First-principles data

GaAlO3 (R3c) (-2% [0001] uniaxial strain) was studied in SevenNet-l3i5 (machine-learned potential), where its lowest optical-branch frequency at the BZ center (negative for an imaginary mode) equals 176.1 cm^-1.
Within PBE, GeTiSe4 (Cmmm) is found to have a lowest optical-branch frequency at the BZ center (negative for an imaginary mode) of -54.70 cm^-1.